formula & case & functional & remark & result \\
\hline
Ni/h-BN (one Ni atom, pristine unsupported monolayer) & at the first-order saddle point of the penetration path & r2SCAN+rVV10 & - & atom-to-midplane distance of the sheet 0.10 Å; QTAIM charge of Ni 0.18 e; Hirshfeld atomic spin moment, Ni 0.00 μB; spin moment of the whole cell (N↑ − N↓) 0 μB; nearest-neighbor Ni–N distance 1.80 Å; nearest-neighbor Ni–B distance 1.81 Å \\
one titanium atom on a suspended hexagonal BN single layer with a four-atom nanopore centred on a missing N site, its three neighbours also missing & at its adsorption site & r2SCAN+rVV10 & this method missed its lab check & atom-to-midplane distance of the sheet 0.00 Å \\
one Pd atom on free-standing graphene with a six-atom hole (one ring) whose 6 rim atoms each carry one F & at the transition state for passing through & r2SCAN+rVV10 & - & atom-to-midplane distance of the sheet 1.31 Å; QTAIM charge of Pd 0.46 e; Hirshfeld atomic spin moment, Pd 0.00 μB; spin moment of the whole cell (N↑ − N↓) 0 μB; nearest-neighbor Pd–C distance 1.99 Å; deformation energy of the sheet 2.99 eV \\
one Al atom on free-standing monolayer 1H-MoS2 with a vacancy of one Mo and all its six S neighbours & where it lands & r2SCAN+rVV10 & this method missed its lab check & atom-to-midplane distance of the sheet 0.00 Å \\
lone Sr atom on a substrate-free pristine 1T-ZrS2 single layer & at the first-order saddle point of the penetration path & r2SCAN+rVV10 & - & atom-to-midplane distance of the sheet 0.03 Å; QTAIM charge of Sr 1.37 e; Hirshfeld atomic spin moment, Sr 0.00 μB; spin moment of the whole cell (N↑ − N↓) 0 μB; nearest-neighbor Sr–S distance 2.78 Å; nearest-neighbor Sr–Zr distance 2.92 Å \\
one Mn atom on free-standing monolayer 1T-HfS2 with two S vacancies, one in each face and as close as they can be & at the transition state for passing through & r2SCAN+rVV10 & - & atom-to-midplane distance of the sheet 0.59 Å; QTAIM charge of Mn 0.08 e; nearest-neighbor Mn–S distance 2.60 Å; nearest-neighbor Mn–Hf distance 2.65 Å; deformation energy of the sheet 0.44 eV \\
one In atom on free-standing monolayer 1H-MoSe2 with two neighbouring empty Se columns & where it lands & r2SCAN+rVV10 & this method missed its lab check & atom-to-midplane distance of the sheet 3.15 Å \\
single Cs adatom on a free-standing pristine 1H-TaS2 monolayer & at its adsorption site & rev-vdW-DF2 & the same calculation in r2SCAN+rVV10 missed its lab check & atom-to-midplane distance of the sheet 4.29 Å \\
single Cr adatom on a free-standing pristine 1H-NbS2 monolayer & at its adsorption site & rev-vdW-DF2 & the same calculation in r2SCAN+rVV10 missed its lab check & atom-to-midplane distance of the sheet 2.19 Å \\
one Pd atom on suspended single-layer 1H-MoSe2 with a vacancy cluster of one Mo plus its six nearest-neighbour Se atoms & at the first-order saddle point of the penetration path & r2SCAN+rVV10 & - & atom-to-midplane distance of the sheet 0.09 Å; QTAIM charge of Pd -0.45 e; Hirshfeld atomic spin moment, Pd 0.12 μB; spin moment of the whole cell (N↑ − N↓) 0 μB; nearest-neighbor Pd–Mo distance 2.59 Å; deformation energy of the sheet 1.01 eV \\
single Sb atom on free-standing graphene with a three-atom vacancy & at the first-order saddle point of the penetration path & r2SCAN+rVV10 & - & atom-to-midplane distance of the sheet 0.02 Å; QTAIM charge of Sb 1.42 e; Hirshfeld atomic spin moment, Sb 0.05 μB; spin moment of the whole cell (N↑ − N↓) 1 μB; nearest-neighbor Sb–C distance 2.00 Å; deformation energy of the sheet 2.70 eV \\
isolated Al atom on substrate-free 1T-SnS2 single layer with a cross-layer S vacancy pair on nearest-neighbour top and bottom sites & at its adsorption site & r2SCAN+rVV10 & this method missed its lab check & atom-to-midplane distance of the sheet 1.40 Å \\